V5NbTa8 [Pm], uniaxial strain ∥ [100]: -3%, transverse dimensions constant by DFT (r2SCAN) → mean NN distance 2.623 Å, shortest Nb–neighbor distance in the first coordination shell 2.630 Å, longest Nb–X distance (X = first-shell neighbor) 2.841 Å
SnWTi2 [Cmcm], +2.25% shear deformation between [010] and [001] by DFT (r2SCAN) → mean NN distance 2.740 Å, shortest Sn–neighbor distance in the first coordination shell 2.759 Å, longest Sn–X distance (X = first-shell neighbor) 3.156 Å
IrFe5 [Amm2], +0.75% shear deformation between [100] and [001] by DFT (PBEsol) (remark: doubtful) → mean NN distance 2.424 Å, shortest Fe–neighbor distance in the first coordination shell 2.399 Å, longest Fe–X distance (X = first-shell neighbor) 2.618 Å
GaLiNaSbS4 [P2/m], lattice parameters set to NaLiScSbS4 values by hybrid DFT (HSE06) → mean NN distance 2.619 Å, average of the 6 shortest interatomic distances from the Ga site 2.528 Å